Computed values

[MS-B86bl] Sc₂O (space group No. 186): electronic density of states near the Fermi level (within about 0.2 eV) = 0.928 states/eV per atom
[DFT-LDA] IrRe₃ (space group No. 221), (001) biaxial strain, ε = -2%: electronic density of states near the Fermi level (within about 0.2 eV) = 0.710 states/eV per atom, avg. Fermi velocity vF = 5.722 10⁵ m/s
[MS-PBEl] Al₄Ni₂RhIr (space group No. 166): electronic density of states near the Fermi level (within about 0.2 eV) = 0.562 states/eV per atom
[DFT-LDA] SnMn₄C₂As (space group No. 187), in the Mn₄GeC₂As lattice: electronic density of states near the Fermi level (within about 0.2 eV) = 0.791 states/eV per atom, spin polarization near the Fermi level = 0.30 %, maximum atom-resolved spin moment = 1.437 μB
[GGA-PBEsol] W (space group Pm-3n), -1.5% uniaxial strain along [110] (remark: doubtful): electronic density of states near the Fermi level (within about 0.2 eV) = 0.368 states/eV per atom
[r2SCAN+rVV10] NiFe₇ (space group No. 47): electronic density of states near the Fermi level (within about 0.2 eV) = 0.545 states/eV per atom, spin polarization near the Fermi level = -50.57 %, maximum atom-resolved spin moment = 2.998 μB
[mBEEF] Lu₄SbSe₃ (space group No. 139): electronic density of states near the Fermi level (within about 0.2 eV) = 0.431 states/eV per atom
[r2SCAN meta-GGA] NiPd₂Pt₂Co₃ (space group No. 115): electronic density of states near the Fermi level (within about 0.2 eV) = 0.895 states/eV per atom, spin polarization near the Fermi level = -67.57 %, maximum atom-resolved spin moment = 2.191 μB
[GGA-PBEsol] Si₄Se₅S (space group No. 12): electronic density of states near the Fermi level (within about 0.2 eV) = 0.258 states/eV per atom
[r2SCAN meta-GGA] HgZn₃MnZr (space group No. 160), +2.4% strain along the [0001] axis, no transverse cell relaxation: electronic density of states near the Fermi level (within about 0.2 eV) = 0.663 states/eV per atom, spin polarization near the Fermi level = -27.79 %, maximum atom-resolved spin moment = 3.888 μB
[r2SCAN meta-GGA] PtAg3 (space group I4/mmm): electronic density of states near the Fermi level (within about 0.2 eV) = 0.268 states/eV per atom, avg. Fermi velocity vF = 10.09 10⁵ m/s, shear modulus (VRH average) = 38.57 GPa, E_VRH = 105.7 GPa, elastic constant C11 = 167.1 GPa, elastic constant C12 = 115.0 GPa
[r2SCAN meta-GGA] PuGe₃ (space group No. 221) (remark: not the ground state; doubtful): electronic density of states near the Fermi level (within about 0.2 eV) = 0.836 states/eV per atom, shear modulus (VRH average) = 35.87 GPa, E_VRH = 93.79 GPa, elastic constant C11 = 119.3 GPa, elastic constant C12 = 62.16 GPa, elastic constant C44 = 41.74 GPa
[r2SCAN meta-GGA] AlGaTl₃Sb₅ (space group No. 44), (010) biaxial strain, ε = -0.8%: electronic density of states near the Fermi level (within about 0.2 eV) = 0.037 states/eV per atom, strain energy = 1.114 meV/atom, mean biaxial stress (tension positive) = -0.658 GPa
[mBEEF] Sr2Pd4As3 (space group I-4m2), at 2 GPa: electronic density of states near the Fermi level (within about 0.2 eV) = 0.357 states/eV per atom
[rVV10] FeB-type TiB, (010) biaxial strain, ε = +1.2%: electronic density of states near the Fermi level (within about 0.2 eV) = 0.528 states/eV per atom, strain energy = 4.671 meV/atom, mean biaxial stress (tension positive) = 5.699 GPa
[r2SCAN meta-GGA] ZnPbTe₂ (space group No. 166), under 1 GPa pressure: electronic density of states near the Fermi level (within about 0.2 eV) = 0.119 states/eV per atom